Calculated properties

Zn+Ge co-substituted rocksalt AlN (cation-site fractions: 4.17% Zn, 4.17% Ge) (stress-free, Al₄₄Zn₂Ge₂N₄₈ SQS supercell, one configuration) was studied in r²SCAN+rVV10, where its mean net Bader charge of Al equals 2.54 e, its mean net Bader charge of Ge equals 2.20 e, its mean net Bader charge of Zn equals 1.22 e and its mean net Bader charge of N equals -2.47 e. layered hexagonal phase of AlN containing strontium at 4.17% and hafnium at 4.17% of the cation sites, constrained to stay flat (stress-free, Al₄₄Sr₂Hf₂N₄₈ SQS supercell, one configuration) was studied in r²SCAN+rVV10, where its mean net Bader charge of Al equals 2.52 e, its mean net Bader charge of Sr equals 1.35 e, its mean net Bader charge of Hf equals 2.37 e and its mean net Bader charge of N equals -2.46 e.